Simulation summary

Q: What does a learned potential give for amorphous Si0.74Mg0.26O1.02N0.48?
A: The density is 2.658 g/cc, the atomic number density ρ_0 is 79.80 atoms/nm³ and the average cation coordination number is 4.173.

Task: estimate the DFT (r2SCAN) result for amorphous Si0.61Y0.39O0.81N0.66 (remark: a learned potential made the glass).
Answer: static dielectric constant 11.8

Q: What does r2SCAN+rVV10 give for amorphous TiO2–SiO2–ZrO2 (60 mol% TiO2, 25 mol% SiO2, 15 mol% ZrO2) (remark: a learned potential made the glass)?
A: The density is 3.588 g/cc, the Young's modulus is 92.3 GPa, the average cation coordination number is 5.15, the average bond length is 1.898 Å and the formation energy per atom is -3.24 eV atom⁻¹.

Q: What does DFT (r2SCAN) give for amorphous (HfO2)0.687(Al2O3)0.227(SiO2)0.086 (remark: a learned potential made the glass)?
A: The static dielectric constant is 14.9.

Task: estimate the r2SCAN+rVV10 result for amorphous Ge11Se81Te8 (remark: a learned potential made the glass).
Answer: density 4.397 g/cc, Young's modulus 13.4 GPa, average coordination number 2.23, average bond length 2.402 Å and formation energy per atom -0.00619 eV atom⁻¹

Q: What does r2SCAN+rVV10 give for amorphous Si47H34C19 at 2.219 g/cm³ (remark: a learned potential made the glass)?
A: The Young's modulus is 109 GPa, the average bond length is 2.094 Å, the formation energy per atom is 0.116 eV atom⁻¹ and the P is 3.5 GPa.

Q: What does DFT (r2SCAN) give for amorphous Al0.55Si0.45O1.09N0.42 (remark: a learned potential made the glass)?
A: The static dielectric constant is 7.54.

Q: What does r2SCAN+rVV10 give for amorphous Si84Ti16 oxide (remark: a learned potential made the glass)?
A: The density is 2.377 g/cc, the Young's modulus is 61.9 GPa, the average cation coordination number is 4.04, the average bond length is 1.652 Å and the formation energy per atom is -3.01 eV atom⁻¹.

Task: estimate the r2SCAN with HSE06's shift result for amorphous B0.54Si0.46O1.15N0.38 (remark: a learned potential made the glass).
Answer: calculated Tauc gap 5.63 eV and index of refraction (n) for 633 nm light 1.583

Task: estimate the r2SCAN+rVV10 result for amorphous Sn79In21 oxide (remark: a learned potential made the glass).
Answer: density 6.663 g/cc, Young's modulus 129 GPa, average cation coordination number 5.91, average bond length 2.090 Å and formation energy per atom -1.75 eV atom⁻¹

Task: estimate the r2SCAN+rVV10 result for amorphous Zn40Ga27Al17Sn16 oxide (remark: a learned potential made the glass).
Answer: density 5.260 g/cc, Young's modulus 118 GPa, average cation coordination number 4.58, average bond length 1.943 Å and formation energy per atom -2.04 eV atom⁻¹

Q: What does r2SCAN+D3 give for amorphous As60Se6.8S33.2 (at.%) (remark: a learned potential made the glass)?
A: The formation energy per atom is 0.0129 eV atom⁻¹.

Task: estimate the r2SCAN+rVV10 result for amorphous (HfO2)0.671(Al2O3)0.135(ZrO2)0.153(La2O3)0.041 (remark: a learned potential made the glass).
Answer: density 7.530 g/cc, Young's modulus 138 GPa, average cation coordination number 6.04, average bond length 2.091 Å and formation energy per atom -3.62 eV atom⁻¹

Q: What does r2SCAN with HSE06's shift give for amorphous Y0.7Al0.11Zr0.1Hf0.09O1.32N0.18 (remark: a learned potential made the glass)?
A: The calculated Tauc gap is 4.05 eV and the index of refraction (n) for 633 nm light is 2.069.

Task: estimate the r2SCAN+rVV10 result for amorphous HfO2-ZrO2 (molar ratio 93:7) (remark: a learned potential made the glass).
Answer: density 9.265 g/cc, Young's modulus 149 GPa, average cation coordination number 6.54, average bond length 2.111 Å and formation energy per atom -3.72 eV atom⁻¹

Q: What does r2SCAN+rVV10 give for amorphous Si0.78Zr0.22O0.35N1.1 (remark: a learned potential made the glass)?
A: The density is 3.669 g/cc, the Young's modulus is 197 GPa, the average cation coordination number is 4.45, the average bond length is 1.866 Å and the formation energy per atom is -1.61 eV atom⁻¹.

Q: What does r2SCAN+rVV10 give for amorphous Si61Mg32Ti7 oxide (remark: a learned potential made the glass)?
A: The density is 2.635 g/cc, the Young's modulus is 83.5 GPa, the average cation coordination number is 4.28, the average bond length is 1.787 Å and the formation energy per atom is -2.99 eV atom⁻¹.

Q: What does r2SCAN with HSE06's shift give for amorphous (GeO2)0.55(BaO)0.45 (remark: a learned potential made the glass)?
A: The calculated Tauc gap is 4.60 eV and the index of refraction (n) for 633 nm light is 1.781.

Task: estimate the r2SCAN with HSE06's shift result for amorphous Ge37As22Se16S25 (at.%) (remark: a learned potential made the glass; this method failed a lab check: Tauc gap, between like materials).
Answer: calculated Tauc gap 1.14 eV

Task: estimate the r2SCAN+rVV10 result for amorphous Ge44Sb24Se32 (at.%) (remark: a learned potential made the glass).
Answer: density 5.243 g/cc, Young's modulus 37.4 GPa, average coordination number 3.19, average bond length 2.577 Å and formation energy per atom -0.00651 eV atom⁻¹

Q: What does DFT (r2SCAN) give for amorphous (ZnO)0.646(SiO2)0.188(SnO2)0.125(In2O3)0.042 (remark: a learned potential made the glass)?
A: The static dielectric constant is 12.4.

Q: What does r2SCAN with HSE06's shift give for amorphous Si0.83Al0.09B0.08O0.96N0.64 (remark: a learned potential made the glass)?
A: The calculated Tauc gap is 5.44 eV and the index of refraction (n) for 633 nm light is 1.710.

Q: What does r2SCAN+rVV10 give for amorphous (Ta2O5)0.562(BaO)0.347(Bi2O3)0.091 (remark: a learned potential made the glass)?
A: The density is 7.438 g/cc, the Young's modulus is 68.0 GPa, the average cation coordination number is 6.30, the average bond length is 2.250 Å and the formation energy per atom is -2.99 eV atom⁻¹.

Task: estimate the r2SCAN+rVV10 result for amorphous (SiO2)0.57(CaO)0.43 (remark: a learned potential made the glass).
Answer: density 2.694 g/cc, Young's modulus 65.4 GPa, average cation coordination number 4.88, average bond length 2.028 Å and formation energy per atom -3.17 eV atom⁻¹

Task: estimate the r2SCAN with HSE06's shift result for amorphous Hf0.67Zr0.33O1.61N0.26 (remark: a learned potential made the glass).
Answer: calculated Tauc gap 4.00 eV and index of refraction (n) for 633 nm light 2.225

Task: estimate the r2SCAN with HSE06's shift result for amorphous Al75Ba25 oxide (remark: a learned potential made the glass).
Answer: calculated Tauc gap 5.54 eV and index of refraction (n) for 633 nm light 1.693

Q: What does a learned potential give for amorphous (SiO2)0.802(Ta2O5)0.198?
A: The density is 3.765 g/cc, the atomic number density ρ_0 is 63.36 atoms/nm³ and the average cation coordination number is 4.378.

Task: estimate the r2SCAN with HSE06's shift result for amorphous SnO2–ZnO (72 mol% SnO2, 28 mol% ZnO) (remark: a learned potential made the glass).
Answer: index of refraction (n) for 633 nm light 2.085

Task: estimate the r2SCAN with HSE06's shift result for amorphous Zr93Hf7 oxide (remark: a learned potential made the glass).
Answer: calculated Tauc gap 5.05 eV and index of refraction (n) for 633 nm light 2.206

Q: What does DFT (r2SCAN) give for amorphous Al0.5Si0.35Zr0.15O1.52N0.15 (remark: a learned potential made the glass)?
A: The static dielectric constant is 8.56.

Task: estimate the DFT (r2SCAN) result for amorphous Fe74B21Ta5 (remark: a learned potential made the glass).
Answer: density 8.122 g/cc, average bond length 2.482 Å and formation energy per atom 0.0128 eV atom⁻¹

Q: What does r2SCAN with HSE06's shift give for amorphous B56Si23Ca21 oxide (remark: a learned potential made the glass)?
A: The calculated Tauc gap is 6.96 eV and the index of refraction (n) for 633 nm light is 1.550.